First-principles data

zinc-blende InP in F-43m, In on P's site, charge 0, spin 1, about C3v symmetry, nucleus: In with 4 P at 2.55 to 2.56 Å, 6.48 Å from the atom with the most spin, mean of 6 alike by HSE06 → site spin magnetisation (Voronoi-cell integration) 0.014 electrons, s-orbital spin population in the atom's PAW sphere 0.002 electrons, p-projected spin magnetization within the atom's PAW sphere 0.011 electrons, atomic d spin population ρd (PAW sphere) 0.004 electrons
C in Fd3̄m, B–B defect pair (B_C–B_C), charge -1, spin 1/2, about D3d symmetry, nucleus: C with 4 C at 1.54 to 1.55 Å, 2.85 Å from the atom with the most spin, mean of 6 alike by r2SCAN on HSE06 geometries → site spin magnetisation (Voronoi-cell integration) -0.001 electrons
tetragonal SrTiO₃ in I4/mcm, Co dopant on a Ti site (Co_Ti), charge +1, spin 1, about C1 symmetry, nucleus: Ti with 6 O at 1.84 to 2.11 Å, 3.96 Å from the atom with the most spin by HSE06 (remark: a lower, rearranged state exists; some of the distortion may be the host's own) → site spin magnetisation (Voronoi-cell integration) -0.001 electrons, p-projected spin magnetization within the atom's PAW sphere -0.003 electrons, atomic d spin population ρd (PAW sphere) 0.003 electrons
Si, Cl in an interstitial position (Clᵢ), charge 0, spin 1/2, about C2 symmetry, nucleus: Si with 4 Si at 2.35 to 2.36 Å, 3.25 Å from the atom with the most spin, mean of 2 alike by HSE06 (remark: the cell is far too small for this state; sensitive to the k-mesh) → site spin magnetisation (Voronoi-cell integration) 0.012 electrons, s-orbital spin population in the atom's PAW sphere 0.002 electrons, atomic d spin population ρd (PAW sphere) 0.001 electrons
4H-SiC in P6₃mc, O–Si defect pair (O_C–Si_C), 4H polytype, charge +1, spin 1/2, on the hexagonal site of C and the quasi-cubic site of C, about Cs symmetry, nucleus: Si with 4 Si at 2.15 to 2.20 Å, part of the defect, 3.12 Å from the atom with the most spin by r2SCAN on HSE06 geometries (remark: this charge is never the stable one) → site spin magnetisation (Voronoi-cell integration) 0.009 electrons
monoclinic ZrO2 in P21/c, N on O's site next to Si on Zr's site, charge +2, spin 1/2, on the O site with 3 Zr at a mean 2.09 Å, about C1 symmetry, nucleus: N with 1 O at 1.36 Å, 1 Si at 1.84 Å and 1 Zr at 2.24 Å, part of the defect and with the most spin by r2SCAN on HSE06 geometries → site spin magnetisation (Voronoi-cell integration) 0.731 electrons
HfZrO4 in Pc, Ga on Hf's site next to La on Zr's site, polar orthorhombic phase, Hf and Zr in alternate (001) planes, charge -1, spin 1/2, about C1 symmetry, nucleus: Hf with 7 O at 2.02 to 2.31 Å, 2.12 Å from the atom with the most spin by r2SCAN on HSE06 geometries (remark: this charge is never the stable one) → site spin magnetisation (Voronoi-cell integration) -0.003 electrons
rutile GeO₂, As dopant on a Ge site (As_Ge), charge 0, spin 1/2, about D2h symmetry, nucleus: Ge with 6 O at 1.87 to 1.92 Å, 2.9 Å from the atom with the most spin, mean of 2 alike by DD-PBE0 on HSE06 geometries (remark: this charge is never the stable one) → site spin magnetisation (Voronoi-cell integration) 0.006 electrons
monoclinic hafnium oxide in P2₁/c, substitutional Tc impurity at the Hf site, charge 0, spin 3/2, about C1 symmetry, nucleus: Tc with 6 O at 1.93 to 2.16 Å, part of the defect and with the most spin by r2SCAN on HSE06 geometries → site spin magnetisation (Voronoi-cell integration) 2.389 electrons
Ge, Sn–H defect pair (Sn_Ge–Hᵢ), at the measured lattice, charge 0, spin 1/2, about C3v symmetry, nucleus: Ge with 4 Ge at 2.44 to 2.45 Å and 1 H at 2.77 Å, 3.97 Å from the atom with the most spin, mean of 3 alike by r2SCAN on HSE06 geometries (remark: this charge is never the stable one; sensitive to the k-mesh) → site spin magnetisation (Voronoi-cell integration) 0.046 electrons
rutile SnO2 in P42/mnm, Os on Sn's site, charge +3, spin 1/2, about D2h symmetry, nucleus: Sn with 6 O at 2.03 to 2.23 Å, 3.8 Å from the atom with the most spin, mean of 4 alike by HSE06 → site spin magnetisation (Voronoi-cell integration) 0.002 electrons, p-projected spin magnetization within the atom's PAW sphere 0.001 electrons, atomic d spin population ρd (PAW sphere) 0.002 electrons
hafnon (HfSiO₄), B–Si defect pair (B_Si–Si_Hf), charge -2, spin 1/2, about Cs symmetry, nucleus: Hf with 8 O at 2.10 to 2.32 Å, 3.34 Å from the atom with the most spin, mean of 2 alike by DD-PBE0 on HSE06 geometries → site spin magnetisation (Voronoi-cell integration) 0.002 electrons
zinc-blende SiGe in F-43m, interstitial vanadium (V, which isn't a vacancy), an ordered alloy, charge 0, spin 1/2, about C3v symmetry, nucleus: V with 4 Si at 2.42 to 2.53 Å and 6 Ge at 2.78 to 2.85 Å, part of the defect and with the most spin by PBEsol on HSE06 geometries (remark: the ground state is unsure) → site spin magnetisation (Voronoi-cell integration) 0.702 electrons
wurtzite AlN in P63mc, B on Al's site next to Zr on Al's site, charge 0, spin 1/2, about C1 symmetry, nucleus: Al with 4 N at 1.89 to 1.91 Å, 5.31 Å from the atom with the most spin by DD-PBE0 on HSE06 geometries → site spin magnetisation (Voronoi-cell integration) 0.004 electrons
GaP, N–O defect pair (N_P–O_P), charge 0, spin 1/2, about Cs symmetry, nucleus: Ga with 1 N at 2.02 Å and 3 P at 2.38 to 2.40 Å, 3.35 Å from the atom with the most spin by PBEsol on HSE06 geometries → site spin magnetisation (Voronoi-cell integration) 0.018 electrons
β-Si₃N₄, Pd dopant on a Si site (Pd_Si), charge +1, spin 1/2, about Cs symmetry, nucleus: Si with 4 N at 1.71 to 1.75 Å, 3.13 Å from the atom with the most spin by DD-PBE0 on HSE06 geometries → site spin magnetisation (Voronoi-cell integration) 0.002 electrons
alpha-Al₂O₃, Ge–Mg defect pair (Ge_Al–Mg_Al), charge +1, spin 1/2, about C1 symmetry, nucleus: Mg with 6 O at 1.93 to 2.11 Å, part of the defect, 2.01 Å from the atom with the most spin by PBEsol on HSE06 geometries (remark: HSE06, which gave the structure, may spread the hole too far) → site spin magnetisation (Voronoi-cell integration) 0.001 electrons
GaAs, Si–vacancy defect pair (Si_As–V_As), charge +1, spin 1/2, about Cs symmetry, nucleus: Si with 4 Ga at 2.35 to 2.42 Å, part of the defect, 6.15 Å from the atom with the most spin by HSE06 (remark: this charge is never the stable one) → site spin magnetisation (Voronoi-cell integration) 0.002 electrons
GaN, Cd–Cd defect pair (Cd_Ga–Cd_Ga), charge -1, spin 1/2, about Cs symmetry, nucleus: Cd with 4 N at 2.15 to 2.19 Å, part of the defect, 2.19 Å from the atom with the most spin, the higher in isotropic coupling's size of 2 such by HSE06 → site spin magnetisation (Voronoi-cell integration) 0.030 electrons, s-orbital spin population in the atom's PAW sphere -0.010 electrons, p-projected spin magnetization within the atom's PAW sphere 0.013 electrons, atomic d spin population ρd (PAW sphere) 0.032 electrons, f-orbital spin population in the atom's PAW sphere 0.003 electrons
A-type La₂O₃, F–Zr defect pair (F_O–Zr_La), charge +1, spin 1/2, on the O site with 6 La at a mean 2.73 Å, about C1 symmetry, nucleus: Zr with 5 O at 2.06 to 2.16 Å, part of the defect and with the most spin by DD-PBE0 on HSE06 geometries → site spin magnetisation (Voronoi-cell integration) 0.312 electrons
monoclinic Ga₂O₃, Fe–Li defect pair (Fe_Ga–Li_Ga), charge +1, spin 3, on the Ga site with 4 O at a mean 1.84 Å and the Ga site with 6 O at a mean 2.00 Å, about C1 symmetry, nucleus: Fe with 6 O at 1.71 to 2.13 Å, part of the defect and with the most spin by PBEsol on HSE06 geometries (remark: not a gapped ground state in this method) → site spin magnetisation (Voronoi-cell integration) 3.137 electrons
alpha-quartz SiO₂, Ir in an interstitial position (Irᵢ), charge +2, spin 1/2, about C1 symmetry, nucleus: Ir with 5 O at 2.01 to 2.47 Å, part of the defect and with the most spin by PBEsol on HSE06 geometries → site spin magnetisation (Voronoi-cell integration) 0.796 electrons
ZnO, Ag–Ga defect pair (Ag_Zn–Ga_Zn), charge +1, spin 1/2, about C1 symmetry, nucleus: Ag with 4 O at 2.08 to 2.43 Å, part of the defect and with the most spin by PBEsol on HSE06 geometries → site spin magnetisation (Voronoi-cell integration) 0.337 electrons
ZrSiO₄ in I4₁/amd, Al–H defect pair (Al_Si–Hᵢ), charge +1, spin 1/2, about C1 symmetry, nucleus: Si with 4 O at 1.62 to 1.63 Å, 3.44 Å from the atom with the most spin by PBEsol on HSE06 geometries → site spin magnetisation (Voronoi-cell integration) -0.001 electrons